Computed values

compound & space group & case & method & remark & result \\
\hline
reduced-density amorphous InGaZnO$_{4}$ (ρ = 5.53 g cm⁻³) & - & O atom (bonded to 2 In and 1 Zn; 3.61 Å from the defect) at an O vacancy (charge +2; the missing O was bonded to 1 In, 2 Ga and 1 Zn; nearest metals Ga at 2.1 Å, Ga at 2.2 Å, In at 2.5 Å, Zn at 2.8 Å and Ga at 3.7 Å) & DFT (r2SCAN) & such values missed their lab check; a learned potential made the glass & electric quadrupole coupling constant C_Q of the O-17 nucleus 4.67 MHz; quadrupole asymmetry parameter η 0.66 \\
gas-phase reaction SiH3I → SiH2I + H & - & - & a collision-limit estimate on ωB97M(2)//PBE0-D3(BJ) with Lindemann falloff & not checked against measurements & log10 of the upper-bound rate coefficient in s⁻¹ (300 °C, 100 Pa N$_{2}$ buffer gas) -20.2 \\
ilmenite-type silver bismuthate & - & relaxed using the r2SCAN functional & LAK & its Fermi surface is small, so slight doping could change this greatly & specific Sharvin conductance, (0001) plane 0.0354 ×10¹⁵ S/m²; specific Sharvin conductance, (10$\bar{1}$0) plane 0.0318 ×10¹⁵ S/m²; specific Sharvin conductance, (11$\bar{2}$0) plane 0.0318 ×10¹⁵ S/m²; specific Sharvin conductance, (10$\bar{1}$1) plane 0.0327 ×10¹⁵ S/m² \\
V_O in a-In-Ga-O (In:Ga = 1:5) & - & - & HSE06 (relaxed in HSE06) & a learned potential made the glass; not checked against measurements; the RPA puts such levels lower in energy & site-to-site standard deviation of the +2/0 thermodynamic transition level 0.41 eV; spread (1σ) of the +2/0 defect transition level over sites, once any downhill hop has occurred in each charge state 0.28 eV; σ$_{sites}$ of the +2/0 transition level, both charges at a single site 0.45 eV \\
La2PI2 & P-3m1 & r2SCAN structure & r²SCAN + Boltzmann transport with a constant mean free path & this method missed its lab check; without dispersion, so weakly bound layers or chains may lie too far apart; so anisotropic that a polycrystal's value can lie far from the mean; numerically unsure, as it hardly conducts in one direction & weak-field ordinary Hall coefficient at 295 K with the magnetic field along the a axis -5.41 ×10⁻¹⁰ m³/C; initial slope dρ_H/dB of the ordinary Hall resistivity at 295 K for B ∥ c (negative if electron-like) -10.2 ×10⁻¹⁰ m³/C; direction-averaged ordinary low-field Hall coefficient R$_{H}$ at 295 K (negative for electrons) -7.00 ×10⁻¹⁰ m³/C \\
hydroxyl-covered monoclinic HfO$_{2}$($\bar{1}$11) with OH densities of 2.3 nm⁻² (terminal) and 2.3 nm⁻² (bridging) & - & surface Hf atom (bonded to 6 O, and to O of the adsorbate; 1.8 Å below the adsorbate-free surface's top heavy atom) beside intact adsorbed H2O, surface coverage 0.76 nm⁻² & r²SCAN+rVV10 & - & minimum bond distance r$_{min}$(Hf–O) 2.05 Å; length of the longest hafnium–oxygen bond 2.24 Å; distance from surface Hf to the bonded O atom of the adsorbate 2.29 Å \\
Te-substituted Si$_{3}$Ge (P-4m2, 12.5% of the Ge sublattice, dopant concentration 1.5×10²¹ cm⁻³) & - & ordered-alloy model without spin-orbit coupling, periodic arrangement of neutral dopant atoms, undoped bulk r2SCAN cell dimensions & HSE06 on r²SCAN geometries & this method missed its lab check & m$_{opt}$,∥c (undoped host, RBA, matched electron concentration) 0.479 m₀; optical effective mass normal to c of the undoped host at the same electron density in the rigid-band approximation 0.414 m₀ \\
gallium(III) phosphide & F$\bar{4}$3m, no. 216 & shear displacement of 1/2[1$\bar{1}$0] across the (110) slip plane & DFT (r2SCAN) & not checked against measurements & γ$_{usf}$ with in-plane atomic positions held fixed and relaxation along the plane normal 1926 mJ/m²; normalised shear displacement at the peak of the γ-line, out-of-plane relaxation only 0.5; ideal shear strength (atoms relaxed only normal to the slip plane) 16.72 GPa \\
clean Ru(0001) & - & reaction RuCp2 → C10H9Ru* + H* (by C-H scission; RuCp2 = bis(cyclopentadienyl)ruthenium) at a full inhibitor layer of butylphosphonic acid (bound by BuPO3H2 → PC4H10O3* + ½ H2; 5.7 per nm²), less one molecule per cell,, A = 1.57 nm² per cell & r²SCAN+rVV10 & an unconfirmed saddle; the reference layer relaxed to a lower form & transition-state C–H distance (reacting atoms) 1.64 Å; transition-state H–Ru distance (reacting atoms) 3.40 Å; transition-state C–Ru distance (reacting atoms) 2.06 Å \\
gas-phase dissociative ionization e⁻ + SiCl4(NHMe2) → SiCl3(NHMe2)⁺ + Cl + 2 e⁻ & - & - & r²SCAN-D4//ωB97X-D3(BJ) & not checked against measurements & minimum energy thermochemically required for the reaction at 0 K 9.19 eV \\
gas-phase reaction NH3 + Si(O)(OSiH3)2 → Si(OH)(NH2)(OSiH3)2 & - & second reactant: a molecular model of a silanone, which is an Si=O; surface modeled: silica & ωB97X-D3(BJ) & - & d(H-N) for the reacting bond of reactant 1 1.01 Å; Mayer bond order (MBO) of the reactive H–N bond in the first reactant 1.00 \\
second intermediate in the aqueous cleavage of the Si-N bond of Si(NHSiH3)2F-NHSiH3 (a cluster model of silicon nitride) by water (helped by F⁻) & - & 3 further explicit waters, etchant at 1 mol/L, associative path; at this point: adduct & ωB97M-V/SMD//B3LYP-D4 & - & Si–N(leaving group) Wiberg bond index 0.36; q$_{IAO}$(central Si) 1.79 e; leaving N atom charge (IAO) -0.95 e; Wiberg bond order of the new Si–O bond 0.71 \\
gas-phase reaction Ti(NMe2)3(OiPr) → Ti(NMe2)3 + OiPr & - & - & PBE0-D3(BJ) & - & Ti-O bond length to the leaving ligand in the reactant 1.805 Å; total Wiberg-Mayer bond index to the leaving ligand 0.92; relaxed bond force constant k$_{relaxed}$ for the bond that dissociates 329 N/m; Q$_{Bader}$(L), L = leaving ligand, reactant geometry -0.62 e; electronic dissociation energy to unrelaxed fragments 478 kJ mol⁻¹ \\
reaction Ni(acac)2* → Ni(acac)* + acac* on Ni/Si-terminated NiSi(111) & - & acac: acetylacetonate & rev-vdW-DF2 & DFT didn't follow the whole path & Ni-O bond length in the transition state (breaking bond) 1.95 Å; modulus of the imaginary harmonic frequency of the transition structure on a rigid slab 61 cm^-1; total net Bader charge of the adsorbed species in the TS geometry -1.71 e; zero-point energy correction to the forward activation energy -0.03 eV \\
α-cristobalite SiO2(101) with 4.9 single silanols per nm² & - & surface O atom (bonded to Si, and to Si of the adsorbate; 0.1 Å above the adsorbate-free surface's top heavy atom) beside the adsorbed product of the step O-SiH(NMe2)2* → O-SiH(NMeCH2)* + HNMe2 (earlier: SiH(NMe2)3 binds at O-H and loses NMe2 as HNMe2), coverage 0.61 per nm² & r²SCAN on r²SCAN+rVV10 geometries & the product may have lower forms & Bader atomic charge q(O) in the electronic ground state -1.63 e; Bader charge of O with the core hole (hole charge included) -0.91 e \\
wz-AlN:Be,Hf with 4.17% Be and 4.17% Hf as percentages of all cation sites & - & σ = 0, Al$_{44}$Be$_{2}$Hf$_{2}$N$_{48}$ SQS (one configuration), homogeneous P reversal, wurtzite → h-BN-like → inverted wurtzite & r²SCAN+rVV10 & - & mean anion displacement between the two polarization states, relative to the cations 1.164 Å; Z* of an anion averaged over its travel -2.97 e \\
gas-phase dissociation VO(OiPr)3 → VO(OiPr)2 + OiPr & - & - & r²SCAN-D4//ωB97X-D3(BJ) & not checked against measurements & bond dissociation energy at 0 K 3.92 eV \\
gaseous AsHI⁻ & - & singlet, anion of: hydridoiodoarsenic & ωB97X-D3(BJ) & - & Hirshfeld charge on As -0.52 e; Hirshfeld charge on H -0.09 e; Hirshfeld charge on I -0.39 e \\
*N$_{2}$H$_{4}$ + *Cl → *NH$_{2}$NH + *HCl on Ir(111) & - & - & harmonic transition-state theory on rev-vdW-DF2 & this method missed its lab check on barriers; a lower minimum lies just before the saddle & log10 of the forward rate constant in s⁻¹ at 200 °C, per site at unit coverages 2.9; log10 of the forward rate constant in s⁻¹ at 300 °C, per site at unit coverages 4.9; log10 of the forward rate constant in s⁻¹ at 400 °C, per site at unit coverages 6.3 \\
[MoOF(OH)$_{3}$]⁻(aq) & - & distorted square pyramidal, doublet & ωB97M-V/SMD//B3LYP-D4 with no outer waters & - & IAO-derived charge on the molybdenum atom 1.85 e; partial charge of the coordinated fluorine atom in the intrinsic atomic orbital basis -0.64 e; average IAO charge per hydroxide ligand -0.51 e; partial charge of the oxo oxygen in the intrinsic atomic orbital basis -0.67 e; highest IAO charge on any H atom 0.389 e; Mo atomic spin density 0.97 \\
the reaction BBB* → B2* + B* on Si-terminated C54-TiSi2(111) & - & - & rev-vdW-DF2 & this method missed its lab check; the surface itself rearranges; only an estimate, as no saddle converged & transition-state energy relative to the adsorbed reactant 0.66 eV \\
non-crystalline In–Ga–Zn oxide with [In]:[Ga]:[Zn] = 5:1:3 & - & In atom (neighbours O at 2.14, 2.20, 2.21, 2.29 and 2.34 Å; H at 1.81 Å; nearest metal Zn at 2.96 Å; 1.81 Å from the defect) at interstitial H (charge -1; as H on metal; nearest metals In at 1.8 Å, In at 2.3 Å, In at 2.4 Å, Zn at 2.7 Å and In at 3.4 Å) & DFT (r2SCAN) & not checked against measurements; a learned potential made the glass; usually not the lowest form at this charge; includes a lasting rearrangement of the glass; without the cell's charged background, about 0.2 eV higher per unit of positive charge; with the core hole its sign may differ & initial-state In 1s core-level binding energy shift relative to the In average in the defect-free film 0.14 eV; initial-state In 1s core-level binding energy shift relative to the same atom in the defect-free structure -0.10 eV \\
dimer-reconstructed Si(100)-(2×1) surface with each dimer atom capped by one H & - & etch step (*Si)2(*SiH)SiH + Br2(g) → (*Si)2SiHBr + *SiHBr (Br2 breaking the Si-Si dimer bond), surface area of 1.18 nm² per cell & rev-vdW-DF2//r²SCAN+rVV10 & r2SCAN+rVV10 missed its lab check on barriers; a lower path may exist & activation barrier relative to the adsorbed state 0.36 eV; TS energy relative to separated reactants -0.03 eV; reverse activation barrier, E$_{a}$,rev 2.41 eV; overall barrier height, max(E$_{j}$ − E$_{i}$) for state j after state i 0.36 eV \\
In$_{2}$O$_{3}$ in the amorphous state & - & In atom (neighbours O at 2.09, 2.15, 2.21, 2.30 and 2.49 Å; H at 1.75 Å; nearest metal In at 3.12 Å; 1.75 Å from the defect) at interstitial H (charge -1; as H on metal; nearest metals In at 1.8 Å, In at 2.3 Å, In at 2.5 Å, In at 2.5 Å and In at 3.2 Å) & DFT (r2SCAN) & such values missed their lab check, which had only other elements; a learned potential made the glass; usually not the lowest form at this charge & C_Q (e²qQ/h) of ¹¹⁵In -341 MHz; quadrupole asymmetry parameter η 0.33 \\